Within r²SCAN, the vacancy–hydrogen complex (V$_{O}$–H$_{i}$) in zircon (ZrSiO$_{4}$) (ground-state configuration in each charge state) (remark: not checked against measurements) is found to have an Ω$_{rel}$ for q = -3 with E$_{F}$ at the valence-band maximum of 6.0 Å³, an Ω$_{rel}$ for q = -3 with E$_{F}$ at the conduction-band minimum of -7.2 Å³, a ∂E^f/∂ε$_{biax}$, (001) plane, tensile ε > 0, q = -3, E$_{F}$ = VBM of -29 meV/%, a strain derivative of the defect formation energy for uniaxial stress along [100] (tensile strain positive), charge state -3, E$_{F}$ at the VBM, minimum over defect orientations of -51 meV/% and a maximum strain derivative of the defect formation energy over orientations, uniaxial tension along [100], charge state -3, Fermi level at the VBM of 23 meV/%.

The removal of one surface atom as H2O(g) on α-Al$_{2}$O$_{3}$(0001) bearing 15.3 bridging OH groups per nm², after uptake of 4.4 HF per nm² (simulation cell with a 1.37 nm² cross-section parallel to the surface) was studied in rev-vdW-DF2//r2SCAN+rVV10 (remark: not checked against measurements; a rebuilt layer, which a real surface needn't reach; an upper bound), where its energy of removal at the most favourable site found, using surface ligands where any are needed equals 0.69 eV.

Within r²SCAN, cubic Si [Fd$\bar{3}$m] (shear plane (001), shear direction [100], remaining stresses zero) (remark: this method missed its lab check; in r2SCAN an instability sets in before the peak) is found to have a theoretical strength in shear τ$_{th}$ (first local maximum of the Cauchy stress) of 14.9 GPa and a τ$_{ideal}$/G of 0.180.

Mn on Si's site in β-Si3N4 [P63/m] (charge -2, spin 5/2, about Cs symmetry, nucleus: N with 2 Si at 1.65 Å and 1 Mn at 1.98 Å, 1.98 Å from the atom with the most spin) was studied in PBEsol on HSE06 geometries, where its ¹⁴N isotropic hyperfine coupling constant equals 0.86 MHz, its ¹⁴N dipolar HFCC A$_{dip}$ (A∥ = A$_{iso}$ + 2A_dip) equals 0.35 MHz, its ¹⁴N nuclear quadrupole coupling constant equals 1.24 MHz and its spin density integrated over the atom's Voronoi cell equals 0.110 electrons.

the aqueous cleavage of the Si-O bond of Si(OH)3-OSiF3 (a cluster model of SiO2) by HF with H3O⁺ (3 further explicit waters, etchant at 1 mol/L, its parts already together, associative path) was studied in ωB97M-V/C-PCM//B3LYP-D4 (remark: this method missed its lab check; the change with temperature is unreliable), where its log10 of the pseudo-first-order Eyring rate constant per bond in s⁻¹ at 80 °C and 1 mol/L preassociated etchant equals 2.6.

A Ga atom (bonded to 4 O; 2.62 Å from the defect) at interstitial H (charge -1; as a hydroxyl; nearest metals Ga at 2.3 Å, Zn at 2.4 Å, Zn at 2.5 Å, Ga at 2.6 Å and In at 2.8 Å) in amorphous mixed oxide of indium, gallium and zinc in the atomic proportions 1:1:2 was studied in r²SCAN (remark: such values missed their lab check; a learned potential made the glass; metals trap two of the electrons, and in HSE06 such forms are almost never as stable as charge +1; includes a lasting rearrangement of the glass; the sign means little, as η is near 1), where its quadrupole interaction constant C_Q of the ⁷¹Ga nucleus equals 11.7 MHz and its electric field gradient asymmetry parameter equals 0.91.

rutile TiO2 with 2 Ta for Ti and 2 N for O in 8 formula units (lowest arrangement found, stress-free, space group P1, the ideal rutile cell's axes a ≤ b) was studied in GGA-PBEsol (remark: the same calculation in r2SCAN+rVV10 missed its lab check; the cell is polar, so this may be a frozen ferroelectric's response; undoped rutile TiO2 comes out much too soft), where its soft-mode wavenumber along a equals 42 cm-1, its soft phonon frequency for polarization along b equals 48 cm-1, its wavenumber of the soft transverse optical phonon polarised along c equals 105 cm-1, its soft-mode fraction of the ionic dielectric constant along a equals 0.16, its Δε$_{soft}$/ε$_{ion}$ along b equals 0.20 and its Δε$_{soft}$/ε$_{ion}$ along c equals 0.12.

Within PBE0-D3(BJ)//ωB97X-D3(BJ), the gas-phase dissociative electron attachment e⁻ + Nb(NMe2)5 → Nb(NMe2)4⁻ + NMe2 (remark: not checked against measurements; a ground state's spin is unsure) is found to have a thermochemical threshold E$_{th}$(0 K) of 2.30 eV.